* Al3PAs2 (P3m1): LDA calculated band gap 1.24 eV
* beta-GaInO3: LDA calculated band gap 1.14 eV [experiment: band gap = 3.3 eV (β-Ga2O3 type, approximate)]
* WC-type niobium nitride (P-6m2, no. 187), +3.6% shear strain between [1-100] and [11-20]: PBEsol calculated band gap 0.00 eV [experiment: unstrained NbN (δ, cubic, Fm-3m): band gap = 0 eV (a metal, no gap)]
* TiHfPb2O6 (R3m, no. 160): HSE03 calculated band gap 3.83 eV
* VTiO4, ultrathin sheet, +1.5% uniaxial strain in its plane, at right angles to a shortest lattice vector: PBEsol calculated band gap 0.00 eV